LDA run on TaNb2C3 in P-6m2, lattice fixed to that of TaNb2N3 finished: theoretical band-gap energy = 0.00 eV
MACE-MPA-0 (machine-learned potential) run on BiSbSeTe2, two-dimensional structure, in-plane uniaxial ε = +0.8%, ⊥ shortest lattice translation finished: lowest zone-center optical phonon frequency (negative if imaginary) = 38.43 1/cm
PBE run on Cs2PbSnCl6 in P4/mmm finished: ΔE_f = -1.54 eV/atom
LDA run on In3GaN4 in P6_3mc finished: theoretical band-gap energy = 0.00 eV